non-crystalline In-Zn oxide of metal composition In:Zn = 1:3, O atom (bonded to 1 In and 3 Zn; 3.45 Å from the defect) at an O vacancy holding one H (charge -1; as H on metal; the missing O was bonded to 1 In and 3 Zn; nearest metals Zn at 1.5 Å, Zn at 1.7 Å, Zn at 1.8 Å, Zn at 2.6 Å and Zn at 2.9 Å) by DFT-r2SCAN (remark: not checked against measurements; a learned potential made the glass; metals trap two of the electrons, and in HSE06 such forms are almost never as stable as charge +1; without the cell's charged background, about 0.2 eV higher per unit of positive charge; with the core hole its sign may differ) => initial-state O 1s binding-energy shift (relative to its element's mean in the defect-free film) 0.35 eV, initial-state O 1s binding-energy shift (relative to the same atom without the defect) 0.31 eV
InGaZnO4 (amorphous), O atom (bonded to 2 Ga and 1 Zn; 3.75 Å from the defect) at interstitial H (charge +1; as a hydroxyl; nearest metals Ga at 2.4 Å, Zn at 2.6 Å, Ga at 2.6 Å, Ga at 3.1 Å and Zn at 3.1 Å) by DFT-r2SCAN (remark: not checked against measurements; a learned potential made the glass; without the cell's charged background, about 0.2 eV higher per unit of positive charge; with the core hole its sign may differ) => initial-state O 1s binding-energy shift (relative to its element's mean in the defect-free film) -0.08 eV, initial-state O 1s binding-energy shift (relative to the same atom without the defect) 0.14 eV
amorphous In-Ga-Zn oxide (In:Ga:Zn = 3:1:1), O atom (bonded to 3 In and 1 Zn; 2.91 Å from the defect) at an O vacancy (charge 0; the missing O was bonded to 4 In; nearest metals In at 1.9 Å, In at 2.0 Å, In at 2.6 Å, In at 2.6 Å and In at 3.6 Å) by DFT-r2SCAN (remark: not checked against measurements; a learned potential made the glass; with the core hole its sign may differ) => initial-state O 1s binding-energy shift (relative to its element's mean in the defect-free film) 0.12 eV, initial-state O 1s binding-energy shift (relative to the same atom without the defect) 0.18 eV
non-crystalline Ga-Zn oxide of metal composition Ga:Zn = 5:1, O atom (bonded to 4 Ga; to 3 Ga without the defect; 2.88 Å from the defect) at an O vacancy holding one H (charge -1; as H on metal; the missing O was bonded to 3 Ga; nearest metals Ga at 1.3 Å, Ga at 2.0 Å, Ga at 2.4 Å, Ga at 3.0 Å and Ga at 3.5 Å) by DFT-r2SCAN (remark: not checked against measurements; a learned potential made the glass; metals trap two of the electrons, and in HSE06 such forms are almost never as stable as charge +1; without the cell's charged background, about 0.2 eV higher per unit of positive charge; with the core hole its sign may differ) => initial-state O 1s binding-energy shift (relative to its element's mean in the defect-free film) -0.51 eV, initial-state O 1s binding-energy shift (relative to the same atom without the defect) -0.08 eV
non-crystalline Ga-Zn oxide of metal composition Ga:Zn = 1:5, O atom (bonded to 3 Zn; 3.25 Å from the defect) at an O vacancy holding two H (charge 0; as two H on metals; the missing O was bonded to 4 Zn; nearest metals Zn at 1.7 Å, Zn at 1.8 Å, Zn at 2.8 Å, Zn at 2.9 Å and Zn at 3.7 Å) by DFT-r2SCAN (remark: not checked against measurements; a learned potential made the glass; with the core hole its sign may differ) => initial-state O 1s binding-energy shift (relative to its element's mean in the defect-free film) -0.62 eV, initial-state O 1s binding-energy shift (relative to the same atom without the defect) -0.12 eV
amorphous Ga2O3, O atom (of a hydroxyl; neighbours Ga at 1.96 Å (which has 4 O), Ga at 2.15 Å (6 O), Ga at 2.25 Å (5 O); H at 0.979 Å; 0.98 Å from the defect) at interstitial H (charge +1; as a hydroxyl; nearest metals Ga at 2.5 Å, Ga at 2.7 Å, Ga at 2.8 Å, Ga at 2.8 Å and Ga at 2.8 Å) by DFT-r2SCAN (remark: not checked against measurements; a learned potential made the glass; without the cell's charged background, about 0.2 eV higher per unit of positive charge; with the core hole its sign may differ) => initial-state O 1s binding-energy shift (relative to its element's mean in the defect-free film) 1.31 eV, initial-state O 1s binding-energy shift (relative to the same atom without the defect) 1.71 eV
amorphous In-Ga-Zn-O (In:Ga:Zn = 5:1:6), O atom (bonded to 2 In and 2 Zn; 3.22 Å from the defect) at interstitial H (charge -1; as a hydroxyl; nearest metals Zn at 2.5 Å, In at 2.6 Å, In at 2.6 Å, Ga at 2.7 Å and Zn at 2.9 Å) by DFT-r2SCAN (remark: not checked against measurements; a learned potential made the glass; it may ionize in a larger cell; metals trap two of the electrons, and in HSE06 such forms are almost never as stable as charge +1; without the cell's charged background, about 0.2 eV higher per unit of positive charge; with the core hole its sign may differ) => initial-state O 1s binding-energy shift (relative to its element's mean in the defect-free film) -0.10 eV, initial-state O 1s binding-energy shift (relative to the same atom without the defect) -0.16 eV
amorphous In-Ga-Zn-O (In:Ga:Zn = 1:3:6), O atom (bonded to 1 Ga and 3 Zn; 3.41 Å from the defect) at an O vacancy (charge 0; the missing O was bonded to 1 Ga and 3 Zn; nearest metals Zn at 1.4 Å, Zn at 1.6 Å, Zn at 2.0 Å, Ga at 2.5 Å and Zn at 2.9 Å) by DFT-r2SCAN (remark: not checked against measurements; a learned potential made the glass; with the core hole its sign may differ) => initial-state O 1s binding-energy shift (relative to its element's mean in the defect-free film) -0.01 eV, initial-state O 1s binding-energy shift (relative to the same atom without the defect) -0.03 eV
amorphous In-Ga-Zn oxide (In:Ga:Zn = 1:3:2), O atom (bonded to 1 In and 2 Zn; 3.87 Å from the defect) at interstitial H (charge -1; as a hydroxyl; nearest metals Zn at 2.6 Å, In at 2.6 Å, In at 2.7 Å, Ga at 3.0 Å and Ga at 3.1 Å) by DFT-r2SCAN (remark: not checked against measurements; a learned potential made the glass; metals trap two of the electrons, and in HSE06 such forms are almost never as stable as charge +1; without the cell's charged background, about 0.2 eV higher per unit of positive charge; with the core hole its sign may differ) => initial-state O 1s binding-energy shift (relative to its element's mean in the defect-free film) -0.46 eV, initial-state O 1s binding-energy shift (relative to the same atom without the defect) -0.29 eV
non-crystalline In-Zn oxide of metal composition In:Zn = 2:1, O atom (bonded to 1 In and 3 Zn; 2.58 Å from the defect) at an O vacancy holding one H (charge +1; as H on metal; the missing O was bonded to 3 In and 1 Zn; nearest metals Zn at 2.2 Å, In at 2.2 Å, In at 2.3 Å, In at 2.3 Å and Zn at 3.4 Å) by DFT-r2SCAN (remark: not checked against measurements; a learned potential made the glass; without the cell's charged background, about 0.2 eV higher per unit of positive charge; with the core hole its sign may differ) => initial-state O 1s binding-energy shift (relative to its element's mean in the defect-free film) -0.14 eV, initial-state O 1s binding-energy shift (relative to the same atom without the defect) 0.32 eV
non-crystalline In-Ga oxide of metal composition In:Ga = 3:1, O atom (bonded to 3 In and 1 Ga; 3.52 Å from the defect) at interstitial H (charge -1; as a hydroxyl; nearest metals In at 2.4 Å, In at 2.5 Å, In at 2.6 Å, Ga at 2.9 Å and In at 2.9 Å) by DFT-r2SCAN (remark: not checked against measurements; a learned potential made the glass; it may ionize in a larger cell; metals trap two of the electrons, and in HSE06 such forms are almost never as stable as charge +1; without the cell's charged background, about 0.2 eV higher per unit of positive charge; with the core hole its sign may differ) => initial-state O 1s binding-energy shift (relative to its element's mean in the defect-free film) 0.24 eV, initial-state O 1s binding-energy shift (relative to the same atom without the defect) 0.12 eV
amorphous In-Ga oxide (In:Ga = 1:1), O atom (bonded to 3 In and 1 Ga; 2.73 Å from the defect) at an O vacancy (charge +2; the missing O was bonded to 3 In and 1 Ga; nearest metals Ga at 2.0 Å, In at 2.3 Å, In at 2.5 Å, In at 2.7 Å and In at 3.3 Å) by DFT-r2SCAN (remark: not checked against measurements; a learned potential made the glass; without the cell's charged background, about 0.2 eV higher per unit of positive charge; with the core hole its sign may differ) => initial-state O 1s binding-energy shift (relative to its element's mean in the defect-free film) 0.80 eV, initial-state O 1s binding-energy shift (relative to the same atom without the defect) 0.31 eV
amorphous In-Ga-Zn-O (In:Ga:Zn = 1:1:4), O atom (bonded to 1 In and 3 Zn; to 3 Zn without the defect; 3.99 Å from the defect) at an O vacancy (charge +2; the missing O was bonded to 1 In, 1 Ga and 2 Zn; nearest metals Ga at 2.0 Å, Zn at 2.1 Å, Zn at 2.6 Å, In at 2.7 Å and Zn at 3.2 Å) by DFT-r2SCAN (remark: not checked against measurements; a learned potential made the glass; includes a lasting rearrangement of the glass; without the cell's charged background, about 0.2 eV higher per unit of positive charge; with the core hole its sign may differ) => initial-state O 1s binding-energy shift (relative to its element's mean in the defect-free film) -0.10 eV, initial-state O 1s binding-energy shift (relative to the same atom without the defect) 0.19 eV
amorphous In-Ga-Zn-O (In:Ga:Zn = 4:1:1), O atom (bonded to 3 In; 3.14 Å from the defect) at interstitial H (charge -1; as H on metal; nearest metals Zn at 1.6 Å, In at 1.8 Å, In at 3.0 Å, Ga at 3.2 Å and In at 3.2 Å) by DFT-r2SCAN (remark: not checked against measurements; a learned potential made the glass; usually not the lowest form at this charge; without the cell's charged background, about 0.2 eV higher per unit of positive charge; with the core hole its sign may differ) => initial-state O 1s binding-energy shift (relative to its element's mean in the defect-free film) -0.44 eV, initial-state O 1s binding-energy shift (relative to the same atom without the defect) -0.03 eV
amorphous In-Ga-Zn-O (In:Ga:Zn = 1:1:2), O atom (bonded to 1 In and 2 Zn; 2.76 Å from the defect) at interstitial H (charge -1; as a hydroxyl; nearest metals Ga at 2.5 Å, Zn at 2.8 Å, In at 2.9 Å, Ga at 3.0 Å and Zn at 3.3 Å) by DFT-r2SCAN (remark: not checked against measurements; a learned potential made the glass; metals trap two of the electrons, and in HSE06 such forms are almost never as stable as charge +1; includes a lasting rearrangement of the glass; without the cell's charged background, about 0.2 eV higher per unit of positive charge; with the core hole its sign may differ) => initial-state O 1s binding-energy shift (relative to its element's mean in the defect-free film) -0.68 eV, initial-state O 1s binding-energy shift (relative to the same atom without the defect) 0.07 eV
amorphous Ga-Zn oxide (Ga:Zn = 1:1), O atom (neighbours Ga at 1.82 Å (which has 3 O), Ga at 1.89 Å (4 O), Zn at 1.93 Å (3 O); 2.92 Å from the defect) at an O vacancy (charge +2; the missing O was bonded to 2 Ga and 2 Zn; nearest metals Ga at 2.5 Å, Zn at 2.6 Å, Zn at 3.0 Å, Ga at 3.1 Å and Zn at 3.1 Å) by DFT-r2SCAN (remark: not checked against measurements; a learned potential made the glass; without the cell's charged background, about 0.2 eV higher per unit of positive charge; with the core hole its sign may differ) => initial-state O 1s binding-energy shift (relative to its element's mean in the defect-free film) 0.95 eV, initial-state O 1s binding-energy shift (relative to the same atom without the defect) 0.58 eV
non-crystalline In-Zn oxide of metal composition In:Zn = 1:1, O atom (bonded to 3 In and 1 Zn; to 3 In without the defect; 2.57 Å from the defect) at interstitial H (charge -1; as H on metal; nearest metals In at 1.8 Å, In at 2.0 Å, In at 2.9 Å, In at 2.9 Å and In at 3.0 Å) by DFT-r2SCAN (remark: not checked against measurements; a learned potential made the glass; usually not the lowest form at this charge; without the cell's charged background, about 0.2 eV higher per unit of positive charge; with the core hole its sign may differ) => initial-state O 1s binding-energy shift (relative to its element's mean in the defect-free film) -0.03 eV, initial-state O 1s binding-energy shift (relative to the same atom without the defect) -0.17 eV
amorphous In-Ga-Zn-O (In:Ga:Zn = 2:1:1), O atom (bonded to 2 In and 1 Zn; to 3 In and 1 Zn without the defect; 3.43 Å from the defect) at interstitial H (charge -1; as a hydroxyl; nearest metals Ga at 2.4 Å, In at 2.5 Å, In at 2.6 Å, Zn at 2.7 Å and In at 3.0 Å) by DFT-r2SCAN (remark: not checked against measurements; a learned potential made the glass; it may ionize in a larger cell; metals trap two of the electrons, and in HSE06 such forms are almost never as stable as charge +1; without the cell's charged background, about 0.2 eV higher per unit of positive charge; with the core hole its sign may differ) => initial-state O 1s binding-energy shift (relative to its element's mean in the defect-free film) -0.36 eV, initial-state O 1s binding-energy shift (relative to the same atom without the defect) -0.30 eV
amorphous In-Ga-Zn-O (In:Ga:Zn = 4:2:3), O atom (bonded to 2 Ga and 1 Zn; 3.86 Å from the defect) at interstitial H (charge -1; as a hydroxyl; nearest metals Zn at 2.4 Å, Ga at 2.5 Å, Zn at 3.0 Å, In at 3.2 Å and Ga at 3.3 Å) by DFT-r2SCAN (remark: not checked against measurements; a learned potential made the glass; it may ionize in a larger cell; metals trap two of the electrons, and in HSE06 such forms are almost never as stable as charge +1; includes a lasting rearrangement of the glass; without the cell's charged background, about 0.2 eV higher per unit of positive charge; with the core hole its sign may differ) => initial-state O 1s binding-energy shift (relative to its element's mean in the defect-free film) 0.45 eV, initial-state O 1s binding-energy shift (relative to the same atom without the defect) 0.10 eV
amorphous In-Ga-Zn-O (In:Ga:Zn = 2:1:2), O atom (bonded to 1 In, 1 Ga and 1 Zn; to 2 In and 1 Ga without the defect; 2.38 Å from the defect) at an O vacancy (charge +2; the missing O was bonded to 3 In and 1 Zn; nearest metals In at 2.1 Å, Zn at 2.1 Å, In at 2.3 Å, In at 2.7 Å and In at 3.3 Å) by DFT-r2SCAN (remark: not checked against measurements; a learned potential made the glass; without the cell's charged background, about 0.2 eV higher per unit of positive charge; with the core hole its sign may differ) => initial-state O 1s binding-energy shift (relative to its element's mean in the defect-free film) -0.19 eV, initial-state O 1s binding-energy shift (relative to the same atom without the defect) 0.32 eV
amorphous In-Ga-Zn-O (In:Ga:Zn = 3:1:2), O atom (bonded to 1 In, 1 Ga and 2 Zn; to 1 In, 1 Ga and 1 Zn without the defect; 3.52 Å from the defect) at interstitial H (charge +1; as a hydroxyl; nearest metals Zn at 2.4 Å, In at 2.7 Å, In at 2.7 Å, In at 2.7 Å and Ga at 3.4 Å) by DFT-r2SCAN (remark: not checked against measurements; a learned potential made the glass; without the cell's charged background, about 0.2 eV higher per unit of positive charge; with the core hole its sign may differ) => initial-state O 1s binding-energy shift (relative to its element's mean in the defect-free film) -0.17 eV, initial-state O 1s binding-energy shift (relative to the same atom without the defect) 0.00 eV
non-crystalline Ga-Zn oxide of metal composition Ga:Zn = 2:1, O atom (bonded to 2 Ga and 1 Zn; 3.34 Å from the defect) at an O vacancy (charge 0; the missing O was bonded to 2 Ga and 1 Zn; nearest metals Ga at 1.5 Å, Ga at 1.7 Å, Zn at 2.2 Å, Ga at 3.2 Å and Ga at 3.3 Å) by DFT-r2SCAN (remark: not checked against measurements; a learned potential made the glass; with the core hole its sign may differ) => initial-state O 1s binding-energy shift (relative to its element's mean in the defect-free film) -0.69 eV, initial-state O 1s binding-energy shift (relative to the same atom without the defect) -0.15 eV
amorphous In-Ga-Zn-O (In:Ga:Zn = 5:1:3), O atom (bonded to 1 In, 2 Ga and 1 Zn; 2.89 Å from the defect) at an O vacancy (charge 0; the missing O was bonded to 1 Ga and 2 Zn; nearest metals Ga at 1.6 Å, Zn at 1.7 Å, Zn at 1.8 Å, In at 3.0 Å and Ga at 3.4 Å) by DFT-r2SCAN (remark: not checked against measurements; a learned potential made the glass; with the core hole its sign may differ) => initial-state O 1s binding-energy shift (relative to its element's mean in the defect-free film) 0.93 eV, initial-state O 1s binding-energy shift (relative to the same atom without the defect) -0.15 eV
amorphous In-Ga oxide (In:Ga = 1:5), O atom (bonded to 4 Ga; to 3 Ga without the defect; 3.50 Å from the defect) at an O vacancy holding one H (charge -1; as H on metal; the missing O was bonded to 3 Ga; nearest metals Ga at 1.6 Å, In at 1.8 Å, Ga at 2.1 Å, Ga at 3.1 Å and Ga at 3.4 Å) by DFT-r2SCAN (remark: not checked against measurements; a learned potential made the glass; metals trap two of the electrons, and in HSE06 such forms are almost never as stable as charge +1; without the cell's charged background, about 0.2 eV higher per unit of positive charge; with the core hole its sign may differ) => initial-state O 1s binding-energy shift (relative to its element's mean in the defect-free film) 0.35 eV, initial-state O 1s binding-energy shift (relative to the same atom without the defect) 0.01 eV